Computed values

1. rhodium interstitial in amorphous Ta₂O₅, total charge +1, EF halfway between the band edges, sample mean over cells with the metal at each cell's lowest-energy site: HSE06 on r2SCAN geometries (remark: not checked against measurements; a learned potential made the glass) solution energy (against a free Rh atom) -3.49 eV